DFT results

| Formula | Case | Theory | Remark | Result |
|---|---|---|---|---|
| a-InGaZnO4 obtained at a quenching rate of 270 K ps⁻¹ | mean spectrum of 8 random O atoms, defect-free, melt-quenched sample 7, broadened by 1 eV, energy scale aligned to the experimental peak of ZnO | r2SCAN with a full core hole | such values missed their lab check; a learned potential made the glass | photon energy at which the O K-edge absorption cross section first reaches 0.25 Mb 532.06 eV; E_centroid (O K-edge XAS, 528–548 eV) 538.65 eV; O K-edge NEXAFS peak energy (sole peak) 534.8 eV |
| amorphous Ga2O3 | O atom (neighbours Ga at 1.87 Å (which has 4 O), Ga at 1.97 Å (5 O), Ga at 1.99 Å (5 O)), defect-free, quenched sample 1, 1 eV broadening, energy scale calibrated to ZnO's measured peak | r2SCAN with half a core hole | such values missed their lab check; a learned potential made the glass | photon energy at which the O K-edge absorption cross section first reaches 0.25 Mb 532.50 eV; E_centroid (O K-edge XAS, 528–548 eV) 539.15 eV; energy of the 1st of 3 peaks in the oxygen K-edge X-ray absorption spectrum 535.3 eV; photon energy of O K-edge absorption peak 2 of 3 538.9 eV; oxygen K-edge NEXAFS peak position (3rd peak out of 3) 541.7 eV |